[the study of a defect (r2SCAN, against HSE06's band edges, with one trapped carrier's self-interaction removed)] Sr4Ti3O10 (I4/mmm), Sc on Ti's site: defect's formation energy in mid-gap, under the growth that favours it = 0.10 eV
[r2SCAN meta-GGA] C3 N4 Ti8 (C2/m, monoclinic): shear modulus = 182 GPa, Young's modulus = 442 GPa
[r2SCAN+rVV10] Li1 Sb1 Sc1 (P4/nmm, tetragonal): density = 3.87 g/cm³, energy above competing phases = 186 meV/atom, cohesive energy = 3.58 eV/atom, states at Fermi level = 0.41 per eV per atom
[r2SCAN, against HSE06's band edges] Cu2 Se1 Si1 Te2 (Cmc21, orthorhombic), C(i): defect's acceptor level, above the valence-band top = 0.25 eV, defect's deepest level, from the nearer band edge = 0.25 eV